compound, functional, remark, result
"face-centered cubic Au (111) deposited on orthorhombic PbBr2 (100), coincidence cell 4", r2SCAN+rVV10 with HSE06 band edges, this method failed a lab check: a barrier's change between two metals on one substrate, n-SBH 1.57 eV; p-SBH 1.94 eV
"orthorhombic LaRh (111)/B1 MgO (100), coincidence cell 2", r2SCAN+rVV10, this method failed a lab check: work of separation, work per unit area to separate the interface into two free surfaces 0.713 J m⁻²